Calculated properties

1. TaMo6 (C2/m): r²SCAN electrons per atom (filled shells, Ta 5d) 3.9, band centre from the Fermi level (filled shells, Ta 5d) -2.64 eV, electrons per atom (filled shells, Mo 4d) 5.2, band centre from the Fermi level (filled shells, Mo 4d) -2.79 eV
2. AuRbScTe₃ (P2₁/m): r2SCAN+rVV10 volume 32 Å³ per atom